KC4N3 [P-1] by PBEsol → ε_s 3.9
KHCl2 [R-3m, no. 166], on the lattice of TlHCl2 by r2SCAN → ε_s 15.1
Rb2AuCuSe2 [C2/m, no. 12] by r2SCAN → ε_s 7.3
ordered Na0.5Li0.5BeP [P-3m1, no. 164] by r2SCAN → ε_s 12.7
RbSr2TaO5 [Immm] by r2SCAN → ε_s 21.0
Mg2Zn3Te5 [I-4m2] by r2SCAN → ε_s 9.2
Ga3GeCN3 [Pm], at 4.5 GPa by PBEsol → ε_s 10.5
ordered AlP0.5As0.25Sb0.25 [Amm2, no. 38] by N12 (remark: doubtful) → ε_s 11.0
MgZn5S2Se2Te2 [C2, no. 5] by PBEsol (remark: doubtful) → ε_s 10.1
Cs2InCl5 [I4mm] by PBEsol → ε_s 7.0
CsKRbIrH6 [F-43m, no. 216] by r2SCAN → ε_s 8.6
NaHS [I4/m, no. 87], -2.4% biaxial strain in the (001) plane by r2SCAN → ε_s 8.9
Mg3Zn3S2Te3Se [Cm] by r2SCAN → ε_s 8.7
Ba2SH2 [P-3m1, no. 164], at 8 GPa by BLYP → ε_s 9.3
ScGaSb2S6 [Pm, no. 6] by r2SCAN (remark: doubtful: it relaxed to a cell whose proportions differ from the given one's by over 8%) → ε_s 18.2
Mg2Sb2SeS3I2 [Cm, no. 8] by r2SCAN → ε_s 24.8
LaLiO2 [R-3m] by r2SCAN → ε_s 14.3
ordered CoPSe0.25S0.75 [R3, no. 146] by PBEsol → ε_s 27.7
Zn2SiO4 phase III, -1% biaxial strain in the (010) plane by r2SCAN → ε_s 6.5 [lab value: unstrained Zn2SiO4 (willemite, R-3): static permittivity 6.6 (ceramic, at microwave frequency)]
ordered In0.4Al0.6As0.6P0.4 [Imm2, no. 44], at 4 GPa by r2SCAN → ε_s 10.8
Ta2O5 [C2/m, no. 12], -2% biaxial strain in the (100) plane by r2SCAN → ε_s 25.6 [lab value: unstrained Ta2O5 (phase not stated): static permittivity 25 (298 K, approximate)]
RbAsCl3F [P1, no. 1], -3% biaxial strain in the (001) plane by PBEsol → ε_s 8.4
ordered RbKSe0.5S0.5 [Pmn2_1, no. 31], +1% biaxial strain in the (010) plane, other dimensions held by PBEsol → ε_s 9.4
Mg3Zn2Te5 [I-4m2] by PBEsol → ε_s 9.3